With LAK, we obtain for an I(S) center (site 1 of 2) in Zn5S4Te (No. 119) (25% I doping) a calculated widest gap near the Fermi level of 0.235 eV and a calculated gap between filled and empty levels of 0.000 eV. With SevenNet-l3i5+D3(BJ) (machine-learned potential), we obtain for HgSb2O6 (No. 162) a volume of 13.6 Å³/atom. Calculations on a Sn(Ga) center (14-fold site) in Li2RhPtGa4 (No. 166) (+2% biaxial strain in the (0001) plane (cubic {111}), 1 in 16 substituted) with DFT (PBEsol) yield a density of states within about 0.4 eV of the Fermi level of 0.317 states/eV per atom. Calculations on wolframite-type MnWO4 (001) (7.5 Å thick layer) with r2SCAN meta-GGA (remark: doubtful: it includes the strain energy of another functional's geometry) yield a surface energy of 1.24 J/m2. Calculations on a Sc(Hf) center in C15 HfW2 (No. 227) (substituted fraction x = 1/8) with r2SCAN meta-GGA yield a substitution energy of 0.71 eV. With SCAN, we obtain for the (110) surface of Na2ZnGeO4 (C2221) (10.9 Å film) an ionization energy of 5.76 eV. With PET-OMat-S (machine-learned potential), we obtain for a S(Zr)^{0} center in Hf2ZrS6 (No. 164) (36-atom simulation cell, with respect to the elemental phases) (remark: doubtful: it includes the strain energy of another functional's geometry) a defect formation energy of 6.34 eV. Calculations on a Sb(V) center in TiVO4 (No. 113) (substituted fraction x = 1/4) with DFT (PBEsol) yield a density of states within about 0.4 eV of the Fermi level of 0.330 states/eV per atom, a spin polarisation near the Fermi level of 84.02 %, a net spin moment of the cell of 3.998 μB and a largest spin moment on one atom of 1.303 μB. With DFT (PBEsol), we obtain for Zr substituting for Ti in cubic SrTiO3 (Pm-3m) (1 in 7) a substitution energy of -0.22 eV. With PET-OMat-S+D3(BJ) (machine-learned potential), we obtain for HfZr2GeSi2N8 (Pm) a volume of 13.9 Å³/atom. Calculations on a V(Ge)^{0} center in GeSb2Te4 (No. 166) (28 atoms per supercell) with DFT-LDA yield a density of states within about 0.4 eV of the Fermi level of 0.443 states/eV per atom. With WC, we obtain for NaCoZr2F11 (No. 12) a largest spin moment on one atom of 2.693 μB. Calculations on a neutral Pt vacancy in BaPtSb (P-6m2) (24-atom cell, from the pure elements) with LAK (remark: doubtful: it includes the strain energy of another functional's geometry) yield a defect formation energy of 1.38 eV. Calculations on a neutral K-on-Rb antisite (site 1 of 2) in Rb3K3Au2O2 (P-4m2) (30-atom cell) with DFT (PBE) yield a calculated widest gap near the Fermi level of 0.230 eV and a calculated gap between filled and empty levels of 0.230 eV. Calculations on the (100) surface of WMoSi4 (C2/m) (8.1 Å film) with RPBE yield a density of states within about 0.2 eV of the Fermi level of 0.536 states/eV per atom. With PET-OMAD-S (machine-learned potential), we obtain for the (11-20) surface of HfTiSi2 (R-3m) (3.8 Å film) a surface energy of 2.02 J/m2.